When the reaction Si-H + H2S → Si-SH + H2 of one molecule with one Si-H bond in amorphous Si₄₄N₆₂H₂₆ (a model of SiN:H at 20 at.% H concentration) (at one 1.48 Å bond picked for a low product, with the attacked Si bonded to 1 H and 3 N, and the leaving H to 1 Si, in the product) is calculated with r2SCAN+rVV10 (remark: the glass is a bond-switching model), the distance from the attacked Si to the molecule's S is 2.15 Å.